When AlCl3 on NH-terminated TiN(111), with 1 ML NH in the next-layer N sites (not dissociated, surface concentration 1.08E14 cm-2) is calculated with rev-vdW-DF2 (remark: not checked against measurements; an idealized termination; a bond of the surface opens), the adsorption energy relative to ½ Al2Cl6 is -1.52 eV. When the reaction GaCH3(g) → GaCH3* (adsorption of a growth species) on adsorbate-free GaN(11-20) (in-plane supercell area 1.14 nm²) is calculated with HSE06-D3(BJ)//r²SCAN+rVV10 (remark: not checked against measurements), the reaction energy for adsorption (negative if exothermic) is -2.38 eV.